DFT results

Task: estimate the r²SCAN result for Ta5W4B2 (space group Cmmm).
Answer: magnetic moment per atom 0.00 μB/atom

Task: estimate the r²SCAN result for cubic IrLaCa3 (space group Pm-3m) (remark: the magnetic order is undecided).
Answer: magnetic moment per atom 0.03 μB/atom

Q: What does r²SCAN give for rhombohedral Ga3ScO6 (space group R3)?
A: The magnetic moment per atom is 0.00 μB/atom.

Q: What does r²SCAN give for rhombohedral Al2B5 (space group R-3m)?
A: The magnetic moment per atom is 0.00 μB/atom.

Task: estimate the r2SCAN+rVV10 result for w-boron nitride.
Answer: magnetic moment per atom 0.00 μB/atom

Task: estimate the GGA-PBEsol result for tetragonal rhodium(IV) oxide (RhO2) (space group P42/mnm).
Answer: magnetic moment per atom 0.00 μB/atom

Task: estimate the HSEsol result for monoclinic lanthanum orthotantalate (LaTaO4) (space group C2/c).
Answer: magnetic moment per atom 0.00 μB/atom

Q: What does r2SCAN+rVV10 give for hexagonal MoTe (space group P63/m)?
A: The magnetic moment per atom is 0.00 μB/atom.

Q: What does r²SCAN give for tetragonal Ba2SiAs4 (space group I-42d)?
A: The magnetic moment per atom is 0.00 μB/atom.

Q: What does r²SCAN give for Er3Ru4Al12 (space group P63/mmc) (remark: 4f moments left out; the magnetic order is undecided)?
A: The magnetic moment per atom is 0.04 μB/atom.

Task: estimate the HSE06+D3 result for orthorhombic AgSi2As3 (space group Imm2).
Answer: magnetic moment per atom 0.00 μB/atom

Task: estimate the r2SCANh result for orthorhombic SnMgAsP (space group I212121).
Answer: magnetic moment per atom 0.00 μB/atom

Q: What does r2SCANh give for CoAuO2 (space group P63/mmc)?
A: The magnetic moment per atom is 0.00 μB/atom.

Q: What does HSEsol give for orthorhombic YSb3S6 (space group Pmn21)?
A: The magnetic moment per atom is 0.00 μB/atom.

Task: estimate the r²SCAN result for Zn2HfMo4N8 (space group P2/m).
Answer: magnetic moment per atom 0.00 μB/atom

Q: What does r²SCAN give for rhombohedral W4Nb3ZrMgLi3O24 (space group R3)?
A: The magnetic moment per atom is 0.00 μB/atom.

Q: What does r²SCAN give for orthorhombic Al5CuTiHf (space group Pmm2)?
A: The magnetic moment per atom is 0.00 μB/atom.

Task: estimate the r²SCAN result for tetragonal Re5Si3 (space group I4/mcm).
Answer: magnetic moment per atom 0.00 μB/atom

Q: What does r²SCAN give for cubic RhCoMnSi (space group F-43m)?
A: The magnetic moment per atom is 1.25 μB/atom.

Task: estimate the HSE result for Ta3NbO6 (space group P-1).
Answer: magnetic moment per atom 0.00 μB/atom

Task: estimate the r2SCAN+U result for triclinic TiAlBO5 (space group P-1).
Answer: magnetic moment per atom 0.00 μB/atom

Task: estimate the r²SCAN result for orthorhombic Al4RuMo2B2 (space group Cmmm).
Answer: magnetic moment per atom 0.00 μB/atom

Q: What does HSE give for trigonal Ga2GeSe (space group P-3m1)?
A: The magnetic moment per atom is 0.00 μB/atom.

Q: What does r²SCAN give for rhombohedral SnInCo4Mn2 (space group R-3m)?
A: The magnetic moment per atom is 1.34 μB/atom.

Task: estimate the r2SCAN+rVV10 result for As2S3 (space group Ia-3).
Answer: magnetic moment per atom 0.00 μB/atom

Q: What does r2SCAN+U give for Sr3LaAgMn2O9 (space group Cc) (remark: the magnetic order is undecided)?
A: The magnetic moment per atom is 0.22 μB/atom.

Task: estimate the r2SCAN+rVV10 result for monoclinic SnHg2S2Br2 (space group P21/c).
Answer: magnetic moment per atom 0.00 μB/atom

Task: estimate the r²SCAN result for Ni3Ga2Al (space group P6/mmm).
Answer: magnetic moment per atom 0.00 μB/atom

Q: What does r2SCAN+rVV10 give for tetragonal Bi2Au2Ba (space group I4/mmm)?
A: The magnetic moment per atom is 0.00 μB/atom.

Task: estimate the r²SCAN result for Bi3Rh3O11 (space group Pn-3) (remark: the magnetic order is undecided).
Answer: magnetic moment per atom 0.00 μB/atom

Q: What does r2SCAN+rVV10 give for MgGe2B12 (space group C2/m)?
A: The magnetic moment per atom is 0.00 μB/atom.

Task: estimate the vdW-DF3-opt2 result for Li6GeSbS2 (space group I4/mmm).
Answer: magnetic moment per atom 0.00 μB/atom